Calculated properties

1. NaCs2SbBr6 (space group Fm-3m): r2SCAN+rVV10 formation energy -1.50 eV per atom